Simulation summary

Crystal  Space group  System  Functional  Result
Sr5Nb4O15  P-3m1  -  HSE  net magnetization 0.00 μB per atom
Sr3GaSbO7  I4mm  -  HSE  calculated min. direct gap 3.73 eV; density 5.78 g/cm³; energy relative to competing phases 46 meV per atom
Ti4C3Bi  R-3m  -  r2SCAN, from the Fermi surface  average plasma frequency 3.77 eV
AgAs3  R-3m  -  phonons alone in PBEsol, at 300 K  300 K mean free path of conduction electrons 4.2 nm
LiNbO3-type ZnSnO3  R3c  -  GGA-PBEsol  minimum principal piezoelectric strain coefficient for a field along the polar axis 0.5 pC/N; maximum thickness-shear electromechanical coupling coefficient k² 2.1 %; largest thin-film transverse piezoelectric coefficient e31,f 0.54 C/m²; maximum energy harvesting figure of merit e31,f²/ε 1.5 GPa
Y2ZrO5  Pnma  -  HSEsol  calculated min. direct gap 4.65 eV; density 6.34 g/cm³; energy relative to competing phases 23 meV per atom
Ag2BeSnSe4  I-42m  -  HSE  average volume per atom 24.5 Å3/atom
Y3Rh4Hg  R-3m  (01-15) face  r²SCAN  surface energy γ 1.51 J m⁻²